crystal; space group; method; remark; mixing energy relative to Sc2GeBr2 and Sc2SiBr2 in the R-3m structure [meV atom⁻¹]
monoclinic Sc6Si2GeBr6; C2/m, #12; PET-OMat-S (machine-learned potential); doubtful: it includes the strain energy of another functional's geometry; -0.164